Simulation summary

- α-aluminum(III) oxide, Ga substitutional on Al (Ga<sub>Al</sub>), charge +1, spin 1/2, about C1 symmetry, nucleus: Al with 6 O at 1.82 to 2.00 Å, 1.85 Å from the atom with the most spin: hybrid DFT (HSE06) (remark: the isotropic part lacks core polarization) ²⁷Al isotropic hyperfine coupling constant -26.7 MHz, ²⁷Al anisotropic hyperfine constant b (A∥ = a + 2b) 0.82 MHz
- wurtzite aluminium nitride, Ge substitutional on Al (Ge<sub>Al</sub>), charge 0, spin 1/2, about Cs symmetry, nucleus: Al with 4 N at 1.86 to 1.90 Å, 3.17 Å from the atom with the most spin, mean of 2 alike: hybrid DFT (HSE06) (remark: this charge is never the stable one; rough, as it's sensitive to the k-mesh; the isotropic part lacks core polarization) ²⁷Al isotropic hyperfine coupling constant 11.6 MHz, ²⁷Al anisotropic hyperfine constant b (A∥ = a + 2b) 1.29 MHz